Calculated properties

crystal & space group & method & remark & result \\
\hline
W3Mo & R-3m & MACE-MPA-0 (machine-learned potential) & - & volume 15.9 Å³/atom \\
monoclinic Ti3F6Br5Cl & C2 & PBE+D3(BJ) & doubtful & mean electron effective mass 1.49 m_e \\